crystal; system; theory; remark; result
hydroxylated (001) surface of anatase TiO2 with 4.7 terminal OH groups per nm²; "surface Ti atom (bonded to 5 O, and to N of the adsorbate; 1.6 Å below the adsorbate-free surface's top heavy atom) beside intact adsorbed trisilylamine, adsorption density 0.78 nm⁻²"; r²SCAN on r²SCAN+rVV10 geometries; the real surface's full reconstruction is left out; "Bader charge of Ti (ground state) 2.31 e; Bader charge of Ti (with the core hole, counting its charge) 2.10 e"
In at the coherent Cu(111)–2 ML h-BN interface; 0.66 nm² of interface per solute atom, surface cell ratio 1:1, relative rotation 0°, residual BN strain 0.7% / 0.7%; r²SCAN+rVV10; "not checked against measurements; an idealized interface, with no sites tried inside the BN"; free-surface segregation energy from a substitutional site in bulk Cu (negative if bound) (solute on the Cu fracture surface) -1.26 eV
a Si vacancy near the interface of HfO2/SiO2 on Si(110); 2.8 Å into the Si from interface 1, the upper (110) face of Si against SiO2, at a site bonded to 4 Si; HISS; "one site in one model; a metastable level in HSE06; includes a wider rearrangement of the stack; not converged with the cell's size; the same calculation in HSE06 missed its lab check"; transition level above valence band of Si (+2/+1) 0.13 eV
GaN(0001), with three Cl for every four top Ga atoms; ligand transfer Cl* + Al(CH3)3 → CH3* + AlCl(CH3)2, which hands CH3 to a top Ga atom (originally bonded to 3 N and 2 Cl), 1.05 nm² cell; ωB97M-V//r²SCAN+rVV10; "not checked against measurements; the polar slab has an unscreened field"; "adsorption energy before reaction (negative if bound) -0.75 eV; reaction energy (from the separated reactants to the adsorbed products, before desorption) -1.17 eV"
bare α-Al2O3(1-102); ordered monolayer of the carboxylic acid C19H38O2 (R-COOH → RCOO* + H*, R = octadecyl, H* on a surface anion); rev-vdW-DF2; this kind of calculation missed its lab check; packing density with the lowest energy per molecule (out of 2.74 and 4.11) 4.11 molecules/nm²
a Ge dangling bond (backed by two Si and one Ge) near the interface of SiO2 on relaxed Si0.75Ge0.25(001); 1.4 Å into the Si0.75Ge0.25 from interface 1, total charge 0, reaction: Ge• + H2O → Ge-OH + H; HSE06 hybrid DFT; "one path at one site in one model; the bonds that change differ from those named; the released atom ends up bonded, not free; the products have a lower arrangement; not checked against measurements"; reaction energy (final less initial state) 0.81 eV
amorphous ternary oxide containing indium and zinc in a mole ratio of 5 to 1; O atom (neighbours In at 2.19 Å (which has 5 O), In at 2.21 Å (5 O), In at 2.23 Å (6 O), In at 2.34 Å (5 O)), pristine, quenched model 4, 1 eV broadening, energies calibrated against the measured ZnO peak; LAK with a full core hole on r²SCAN geometries; "such values missed their lab check; a learned potential made the glass"; "onset of the O K-edge absorption (where the cross-section reaches 0.25 Mb) 531.21 eV; centroid of the O K-edge absorption (over 528 to 548 eV) 538.12 eV; peak energy of the O K-edge absorption (1st of 2 peaks) 532.9 eV; peak energy of the O K-edge absorption (2nd of 2 peaks) 536.7 eV"
hydrogenated amorphous silicon carbide (SiC:H) with 42% H (modelled as Si40C44H60); reaction Si-Si + H2S → Si-SH + H-Si of one molecule with one Si-Si bond, at one 2.39 Å bond picked as typical, with the attacked Si bonded to 1 H, 2 C and 1 Si, and the leaving Si to 2 C and 2 Si at angles of 95°, 115° and 130° to the bond; PBE0-D3(BJ) on r²SCAN+rVV10 geometries; the glass is a bond-switching model; "computed gap of the cell at Γ (before the molecule comes) 4.35 eV; computed gap of the cell at Γ (with the molecule beside it, before it reacts) 4.38 eV; computed gap of the cell at Γ (at the transition state) 3.95 eV; computed gap of the cell at Γ (in the product) 4.53 eV"